{"formula": "BiAu2AgBa4", "sg": "No. 166", "xc": "DFT-LDA", "density of states within about 0.2 eV of the Fermi energy [states/eV per atom]": 0.603}
{"formula": "Ni3CaSi2", "sg": "No. 191", "xc": "OFR2", "density of states within about 0.2 eV of the Fermi energy [states/eV per atom]": 0.622}
{"formula": "Zn2GaMg", "sg": "Pmma", "xc": "DFT (PBEsol)", "density of states within about 0.2 eV of the Fermi energy [states/eV per atom]": 0.310}
{"formula": "CrZr3Se6", "sg": "No. 148", "xc": "revTPSS", "density of states within about 0.2 eV of the Fermi energy [states/eV per atom]": 0.451, "spin polarisation of the electronic states near the Fermi level [%]": 2.15, "largest on-site spin moment [μB]": 3.535}
{"formula": "Ni5Pt2Co", "sg": "No. 139", "case": "+0.75% [001] uniaxial strain", "xc": "DFT (r2SCAN)", "density of states within about 0.2 eV of the Fermi energy [states/eV per atom]": 1.010, "spin polarisation of the electronic states near the Fermi level [%]": -65.68, "largest on-site spin moment [μB]": 2.110}
{"formula": "Mg4LaGa3", "sg": "P4/mmm", "xc": "r2SCAN+SOC", "density of states within about 0.2 eV of the Fermi energy [states/eV per atom]": 0.348}
{"formula": "NiCo2Fe", "sg": "No. 139", "case": "cell parameters taken from FePt2Ni", "xc": "DFT (r2SCAN)", "density of states within about 0.2 eV of the Fermi energy [states/eV per atom]": 0.918, "average v_F [10⁵ m/s]": 3.413, "spin polarisation of the electronic states near the Fermi level [%]": -68.30, "largest on-site spin moment [μB]": 3.148}
{"formula": "CuAlCo2", "sg": "No. 99", "xc": "hybrid DFT (HSE06)", "density of states within about 0.2 eV of the Fermi energy [states/eV per atom]": 0.319, "spin polarisation of the electronic states near the Fermi level [%]": -28.13, "largest on-site spin moment [μB]": 2.165}
{"formula": "Ca6Sr", "sg": "No. 148", "xc": "DFT (r2SCAN)", "density of states within about 0.2 eV of the Fermi energy [states/eV per atom]": 1.419}
{"formula": "PtNb8", "sg": "No. 69", "xc": "DFT (r2SCAN)", "density of states within about 0.2 eV of the Fermi energy [states/eV per atom]": 0.768, "shear modulus (VRH average) [GPa]": 65.89, "Hill-averaged Young's modulus [GPa]": 177.4, "Poisson's ratio from the Hill-averaged bulk and shear moduli": 0.347, "longitudinal wave speed c_L in a polycrystal [km s⁻¹]": 5.338, "v_t (polycrystal) [km s⁻¹]": 2.586}
{"formula": "Ag8Au", "sg": "No. 139", "case": "+1% (001) biaxial strain", "xc": "DFT (PBEsol)", "density of states within about 0.2 eV of the Fermi energy [states/eV per atom]": 0.260, "E(ε) − E(0) [meV atom⁻¹]": 0.908, "mean biaxial stress (tension positive) [GPa]": 0.906}
{"formula": "Ti2ZrC3", "sg": "No. 71", "case": "shear strain of +1.2% between the [100] and [001] directions", "xc": "MS2", "density of states within about 0.2 eV of the Fermi energy [states/eV per atom]": 0.138}
{"formula": "ZnPt6W", "sg": "No. 123", "xc": "LDA+SOC", "density of states within about 0.2 eV of the Fermi energy [states/eV per atom]": 0.519}
{"formula": "AgCu3Au3", "sg": "I4mm", "xc": "AM05", "density of states within about 0.2 eV of the Fermi energy [states/eV per atom]": 0.291}
{"formula": "CoZn4V4", "sg": "No. 139", "xc": "WC", "density of states within about 0.2 eV of the Fermi energy [states/eV per atom]": 0.693}
{"formula": "Sn2Au2ScY", "sg": "No. 156", "xc": "hybrid DFT (HSE06)", "remark": "doubtful: the average over energy may be far from the value at the Fermi level itself, and can even change the other way", "density of states within about 0.2 eV of the Fermi energy [states/eV per atom]": 0.134}